Crystal  Case  Theory  Remark  Integrated s spin density within the atom's PAW sphere [electrons]  p contribution to the atom's net spin in its projector augmented-wave (PAW) sphere [electrons]
amorphous InGaZnO4 (cooled at 3 K/ps)  O atom (neighbours Ga at 1.82 Å (which has 3 O), Zn at 1.89 Å (4 O), In at 2.18 Å (6 O); 3.0 Å from the defect) at an O vacancy holding one H (charge 0; as H on metal; the missing O was bonded to 1 In, 1 Ga and 2 Zn; nearest metals Ga at 1.8 Å, Zn at 2.1 Å, In at 2.4 Å, Zn at 2.5 Å and Ga at 3.5 Å)  r²SCAN  a learned potential made the glass; it may ionize in a larger cell; this form is never the stable one in HSE06  0.005  0.060